DFT-HSE06 run on Cu8O2SeS (space group F-43m) (remark: doubtful: it includes the strain energy of another functional's geometry) finished: excess enthalpy over a mechanical mixture of P-43m Cu4OS and P-43m Cu4OSe = 7.228 meV per atom